crystal & symmetry & system & method & remark & result \\
\hline
2H-SnS$_2$ & P$\bar{3}$m1 & free-standing 2D crystal, 4 layers thick & LDA & - & cleavage energy 0.17 J/m² \\
GeSb$_2$Se$_2$Te$_2$ & R3m & free-standing 2D crystal, 1-layer slab & rev-vdW-DF2 & doubtful & ionization potential 5.91 eV \\
CaGa$_2$ & P6$_3$/mmc & - & LDA & - & volume 19.6 Å³ per atom \\
Ga$_4$SbP$_3$ & P$\bar{4}$3m & - & PBE & - & volume 23.0 Å³ per atom \\
Li$_2$SeO$_4$ & P2$_1$/c & - & SevenNet-0 (machine-learned potential) & - & elastic Debye temperature 323.9 K \\
alpha-CsSnI3 & Pm-3m & - & PBE & - & computed band gap 0.45 eV \\
LaY & R$\bar{3}$m & - & PBE & - & density of states within about 0.2 eV of the Fermi level 1.284 states/eV per atom \\
TiTaCoAl$_3$ & Amm2 & - & r2SCAN & - & density of states within about 0.2 eV of the Fermi level 0.400 states/eV per atom \\
Zr$_3$TiN$_4$ & Pm$\bar{3}$m & neutral N-site vacancy (V$_\text{N}$) (next to 2 Ti and 4 Zr), periodic cell with 32 atoms & PBEsol & - & density of states within about 0.4 eV of the Fermi level 0.384 states/eV per atom \\
LuThAl$_6$ & P$\bar{6}$m2 & neutral Lu-on-Al antisite (Lu$_\text{Al}$) (12-fold site), periodic cell with 24 atoms & r2SCAN & - & mean outward shift of the defect site's first shell of neighbours 0.030 Å; largest shift of a host atom 0.248 Å \\
InGaZnO$_4$ & Imma & neutral O self-interstitial (O$_\text{i}$), 28-atom simulation cell, with respect to the elemental phases & PBEsol & - & defect formation energy 1.72 eV \\
La$_2$YLuO$_6$ & P3m1 & - & PBEsol & - & mean electron mass 1.01 electron masses \\
α-GeTe & R3m & - & HSE06 & - & computed smallest direct gap 0.749 eV \\
LiGaAsI & R3m & neutral I-on-Li antisite (I$_\text{Li}$), 28-atom simulation cell, with respect to the elemental phases & SevenNet-l3i5 (machine-learned potential) & - & defect formation energy 1.95 eV \\
Sn2Ge3Se2Te3 & Cm & - & PBE & doubtful: it includes the strain energy of another functional's geometry & energy of formation -0.19 eV per atom \\
Mg$_2$CdZnTe$_4$ & P3m1 & neutral Zn-on-Cd antisite (Zn$_\text{Cd}$), periodic cell with 32 atoms & PBE & - & mean outward shift of the defect site's first shell of neighbours -0.136 Å; largest shift of a host atom 0.140 Å \\